Computed values

Formula & Symmetry & System & Method & Remark & Result \\
\hline
Sr$_{2}$Au$_{3}$Al$_{4}$As & P-4m2, tetragonal & - & TM & - & density of electronic states g(E) within roughly 0.4 eV on either side of the Fermi level 0.440 states/eV per atom \\
InCu & P6$_{3}$/mmc, hexagonal & - & HSE06 hybrid DFT & - & density of electronic states g(E) within roughly 0.4 eV on either side of the Fermi level 0.375 states/eV per atom \\
NaLiTiCrSe$_{4}$ & P2/m, monoclinic & superlattice, 1/1 stacking & DFT-LDA & - & density of electronic states g(E) within roughly 0.4 eV on either side of the Fermi level 0.512 states/eV per atom; spin polarization ratio near the Fermi energy 46.99 %; highest spin magnetic moment among all atomic sites 3.017 Bohr magnetons \\
AgInSe$_{2}$ & R-3m, rhombohedral & - & r2SCAN meta-GGA & doubtful: the average over energy may be far from the value at the Fermi level itself, and can even change the other way & density of electronic states g(E) within roughly 0.4 eV on either side of the Fermi level 0.268 states/eV per atom \\